Calculations on orthorhombic ZrHfSi₂ (Pmmn, No. 59) with DFT-PBE yield a density of states within about 0.2 eV of the Fermi level of 0.416 states/eV per atom.
With DFT-PBEsol, we obtain for TaNbN (P4/nmm) a lattice constant a of 3.122 Å, a lattice constant c of 7.911 Å, a density of 12.40 g/cm³ and a mean distance to the nearest neighbour of 2.202 Å.
With DFT-r2SCAN, we obtain for rhombohedral InGaPAs (R3m, No. 160) (+1.2% biaxial strain in the (0001) plane) a lattice constant a of 4.138 Å, a lattice constant c of 40.00 Å, a density of 4.878 g/cm³, a mean distance to the nearest neighbour of 2.491 Å, a shortest distance from Ga to its first shell of neighbours of 2.445 Å and a longest distance from Ga to its first shell of neighbours of 2.509 Å.
With DFT-PBEsol, we obtain for cubic HfNiGe (F4̄3m, No. 216) a density of 10.56 g/cm³, a mean distance to the nearest neighbour of 2.510 Å, a lattice constant a of 5.797 Å and a mean distance from the Ge site to its 4 nearest neighbours of 2.510 Å.